crystal  space group  theory  remark  electron band mass [mₑ]  expt.
BaInSiH  No. 156  vdW-DF-C09  -  0.30  -
Ba3Ga2O6  No. 139  mBJ  -  0.51  -
KBaSrO6I  R3  PBEsol  -  0.62  -
RbAuH2  No. 166  PBEsol+D3  doubtful: it relaxed to a cell whose proportions differ from the given one's by over 8%  0.56  -
Cs3TaSeTe3  No. 160  PBEsol  -  0.96  -
LaSi2TaO8  No. 119  HSE06  doubtful  2.23  -
HfPbGe2O8  No. 12  r2SCAN-L  -  0.30  -
KSr2SbO  P4/mmm  HSE06  -  0.19  -
Sr2CdO3  No. 71  r²SCAN  -  0.40  -
ordered K0.5Na0.5CuTe0.75Se0.25  No. 8  r²SCAN  -  0.13  -
Cd2PbO4  C2/m  r²SCAN  -  0.31  Cd2PbO4 (amorphous): electron mass 0.3 m_e
RbBe2F5  No. 5  optB88-vdW  -  0.58  -
ScIn3S6  No. 146  r2SCAN+D3(BJ)  doubtful  0.49  -
ordered Al0.5In0.5OCl  No. 25  LDA  -  0.39  -
Bi3SbS4Br4  No. 1  LDA  -  0.27  -
KIBr2  No. 166  HSEsol  -  0.70  -